According to r2SCAN, the (010) surface of MnOF2 in P21/c (4.9 Å film) has a surface energy of 0.39 J m-2.

According to mBEEF, Ag6 Bi1 Sn1 in #123 has a N(E) within ~0.4 eV of EF of 0.274 states/eV per atom.

According to PBEsol, Pt1 Ti2 Zr3 in #65 has a volume of 18.8 A^3/atom.

At the r2SCAN level, the (001) face of Mg2 Rh1 Sr1 in #63 (12.0 Å film) shows a N(E) within ~0.2 eV of EF of 0.419 states/eV per atom.

At the MS0 level, a neutral H interstitial in TiCr6P4 in P-6m2 (33-atom cell) shows a N(E) within ~0.4 eV of EF of 0.523 states/eV per atom, a spin polarization near EF of -13.38 % and a largest local magnetic moment (spin contribution) of 1.667 Bohr magnetons.

At the SOGGA level, Pt2 Si1 in #157 shows a N(E) within ~0.4 eV of EF of 0.220 states/eV per atom.

At the HSE06 level, the (111) surface of Rb2OsF6 in Fm-3m (14.9 Å film) (remark: doubtful) shows a computed energy band gap of 2.13 eV.

According to PBEsol, a cadmium dopant on a silicon site (Cd_Si) in pyrite-type SiN2 (12.5% Cd) has a lattice parameter a of 4.533 Å, a mean distance between the dopant and its 6 nearest neighbours of 2.123 Å and a lattice volume change on a per-atom basis of 6.342 %.

According to PBEsol, Pd1 S1 Se1 in #198 has an E_form of -0.28 eV per atom.

At the MACE-MPA-0 (machine-learned potential) level, Bi1 Y1 Zr1 in #129 shows a bulk modulus B of 84 GPa.

At the r2SCAN+D3(BJ) level, an arsenic dopant on a selenium site (As_Se) (next to 3 Cd and 1 Mg) in Cd5 Mg1 S2 Se4 in #146 (1 in 8) shows a total magnetization of the cell of 1 Bohr magnetons and a largest local magnetic moment (spin contribution) of 0.400 Bohr magnetons.

According to PBEsol, a hafnium dopant on a lanthanum site (Hf_La) in Ge2 La1 Ru2 Sr1 in #99 (1 in 4) has a substitution energy E_sub of 0.89 eV.

At the LDA level, a silicon dopant on a gallium site (Si_Ga) (site 1 of 3) in ordered In0.25Ga0.75As0.75Sb0.25 in #160 (1 in 12) shows a N(E) within ~0.4 eV of EF of 0.162 states/eV per atom.

At the HSE06 level, Al3 Ga2 In1 Sb6 in #6 shows a computed largest gap near EF of 1.270 eV and a computed energy separation between the highest filled and lowest empty states of 1.270 eV.

According to Stillinger-Weber (force field), Cd3HgS2Se2 in R3m has a bulk modulus B of 59 GPa.

At the LDA level, the (010) face of B1 Co1 Ni1 in #43 (4.6 Å film) (remark: doubtful: it includes the strain energy of another functional's geometry) shows a surface energy of 2.83 J m-2.